DFT results

Compound; Symmetry; Functional; Calculated excess of the smallest direct bandgap over the fundamental bandgap at the DD-RSH-CAM level [eV]
K6CdAs2Se; R-3m; DD-RSH-CAM with spin-orbit coupling; 0.01
Cs2 Pd1 Te2; Immm, No. 71; DD-RSH-CAM with spin-orbit coupling; 0.76
Ca2 Cd2 P2 Se1; R-3m, No. 166; DD-RSH-CAM with spin-orbit coupling; 0.00
GaAl2N3; Cmc21; DD-RSH-CAM with spin-orbit coupling; 0.00
Be2GaGeSiN5; C222; DD-RSH-CAM with spin-orbit coupling; 0.06
Ag1 Cl1 K1 Rb1 Se1; Cmc2_1, No. 36; DD-RSH-CAM with spin-orbit coupling; 0.00
Cu6 P2 S3 Se5; Pm, No. 6; DD-RSH-CAM with spin-orbit coupling; 0.15
BaAgScSeS2; P21/m; DD-RSH-CAM with spin-orbit coupling; 0.07
Li2 Sn2 Sr1 Te4; R-3m, No. 166; DD-RSH-CAM with spin-orbit coupling; 0.00
Be1 Cu2 Si1 Te4; Pc, No. 7; DD-RSH-CAM with spin-orbit coupling; 0.35
As4 Be1 Ge2 Zn1; I-4, No. 82; DD-RSH-CAM with spin-orbit coupling; 0.31
Te2 Th1; P-3m1, No. 164; DD-RSH-CAM with spin-orbit coupling; 0.30